Computed values

| formula | symmetry | case | theory | result |
|---|---|---|---|---|
| Cs2Os4O11N | P1 | close pair | r2SCAN | electronic DOS in a window of about ±0.4 eV centered on the Fermi energy 0.497 states/eV per atom; pair interaction energy (negative = attractive) 0.265 eV |
| tetragonal Hf3ZrN4 | I4/mmm | C_i⁰, 32-atom cell | LDA | electronic DOS in a window of about ±0.4 eV centered on the Fermi energy 0.287 states/eV per atom |
| orthorhombic Ag2Cu2ZnCd | Imm2 | - | WC | electronic DOS in a window of about ±0.4 eV centered on the Fermi energy 0.343 states/eV per atom |
| Ti4GaAlC2 | P-6m2 | - | PBEsol | electronic DOS in a window of about ±0.4 eV centered on the Fermi energy 0.390 states/eV per atom |